CdSiP2 [I-42d, no. 122], Zn dopant on a Si site, 1 in 8 by r2SCAN+rVV10 => energy of substitution 1.91 eV